Simulation summary

Pd₄Ni₂Ge₂Si (Amm2), Zn replacing Pd (site 1 of 3), 1 in every 16 substituted by HSE06 => substitution energy 1.08 eV
Ag3In4Sn (P3m1), Pb substituting for In (next to 3 Ag and 9 In), 1 in 16 by MACE-MPA-0 (machine-learned potential) => substitution energy 0.19 eV
A15 Ta3Au (Pm-3n), Pt substituting for Au, 1 in 8 by PET-OMat-S (machine-learned potential) => substitution energy -1.53 eV
InGaAl₃N₅ (Cm), C replacing N (next to 2 Al, 1 Ga and 1 In), 1 in every 15 substituted by PBEsol => substitution energy 4.15 eV
cubic inverse perovskite Ca₃GeO, H replacing O, 1 in every 7 substituted by PBEsol => substitution energy 6.16 eV
Nb₂Cr₃Fe (R3̄m), W replacing Nb, 1 in every 8 substituted by PBEsol => substitution energy 0.30 eV
Mg2GaPN4 (Pmn21), As substituting for N (site 3 of 3), 1 in 16 by PBEsol => substitution energy 2.75 eV
Mg₄Au₃Cu (R3̄m), Pt replacing Au (14-fold site), 1 in every 12 substituted by PBEsol => substitution energy -0.48 eV
TiAl3-type TaPd₃, Ti replacing Ta, 1 in every 9 substituted by r2SCAN => substitution energy -0.70 eV
Ge4SeTe3 (Cm), Br substituting for Se, 1 in 4 by SevenNet-0 (machine-learned potential) => substitution energy -0.09 eV
BeAg₂GeSe₄ (I4̄), S replacing Se, 1 in every 16 substituted by r2SCAN => substitution energy -0.24 eV
CuAl₃P₂Se₂ (P4̄m2), Sn replacing P, 1 in every 8 substituted by PBEsol => substitution energy 2.59 eV
InGaAs₂ (Amm2), Se replacing As (next to 1 As and 5 In), 1 in every 24 substituted by PET-OMAD-S (machine-learned potential) => substitution energy -0.40 eV
Pb6SSe3Te2 (Pmm2), Ga substituting for Pb (site 1 of 6), 1 in 24 by MACE-MPA-0 (machine-learned potential) => substitution energy 0.55 eV
HfZrTa₂Se₈ (Cm), W replacing Ta (site 2 of 2), 1 in every 4 substituted by HSE06 (remark: doubtful: it includes the strain energy of another functional's geometry) => substitution energy 1.75 eV
Ti3AlC2 (P63/mmc), Ni substituting for Al, 1 in 8 by r2SCAN => substitution energy 1.60 eV
r-TiAl₂, Pd replacing Al (next to 8 Al and 4 Ti), 1 in every 16 substituted by optB86b-vdW (remark: doubtful: it includes the strain energy of another functional's geometry) => substitution energy -0.77 eV
Ir₂CoGa₄ (R3̄m), Rh replacing Ir, 1 in every 8 substituted by r2SCAN+SOC => substitution energy -0.34 eV
Hf₃Zr₃Co₄Si₆ (Amm2), Au replacing Co (site 2 of 2), 1 in every 12 substituted by PBEsol => substitution energy 0.92 eV
MoSTe (Pnma), Br replacing S, 1 in every 8 substituted by PET-OMat-S+D3(BJ) (machine-learned potential) => substitution energy 1.14 eV
NiSi₂ (Fm3̄m), Ir replacing Si, 1 in every 16 substituted by HSE06 (remark: doubtful: it includes the strain energy of another functional's geometry) => substitution energy -0.15 eV
Sr₄Mg₃ (Cmmm), In replacing Mg, 1 in every 12 substituted by PET-MAD-S 1.6 (machine-learned potential) => substitution energy -0.76 eV
Hg2Zn2SeTe3 (R3m), Cl substituting for Se, 1 in 4 by r2SCAN => substitution energy 0.29 eV
Nb₃Te₄ (P6₃/m), Sn replacing Nb, 1 in every 12 substituted by vdW-DF2 (remark: doubtful: it includes the strain energy of another functional's geometry) => substitution energy 1.49 eV
ZrAgIn₂ (P4/mmm), Ta replacing Zr, 1 in every 8 substituted by r2SCAN (remark: doubtful) => substitution energy 1.96 eV
V₂MoAl (P4₂/mmc), Ta replacing Mo, 1 in every 8 substituted by r2SCAN+rVV10 => substitution energy 0.41 eV
Ba3CaMg4 (P4/mmm), In substituting for Mg (9-fold site), 1 in 16 by PBEsol => substitution energy -0.90 eV
Zr₆AuSn (Pm3̄), Cd replacing Sn, 1 in every 4 substituted by HSE06 => substitution energy 1.47 eV
Y4AlS3 (Cmmm), O substituting for S (site 2 of 2), 1 in 12 by LDA (remark: doubtful: it includes the strain energy of another functional's geometry) => substitution energy -0.62 eV
Sr2Cu4GeP3 (P-4m2), Sb substituting for P (4-fold site), 1 in 12 by MS-B86bl (remark: doubtful: it includes the strain energy of another functional's geometry) => substitution energy 0.11 eV
Pd₁₃Al₉ (P3̄m1), In replacing Al (site 1 of 3), 1 in every 18 substituted by r2SCAN+rVV10 (remark: doubtful: it includes the strain energy of another functional's geometry) => substitution energy 0.72 eV
Mg₂CoSn (P6₃/mmc), In replacing Sn, 1 in every 8 substituted by PBEsol => substitution energy 0.70 eV